Simulation summary

* hexagonal Ti [P6_3/mmc], triangular cluster of 15 Ti adatoms on the (0001) surface, no reconstruction, monatomic height, on regular lattice sites, (6×6) surface cell, bounded by A-type steps with square microfacets: PBEsol energy gain upon relaxation 2.10 eV, average bond distance d_avg within the island 2.839 Å, average height above the clean terrace 2.24 Å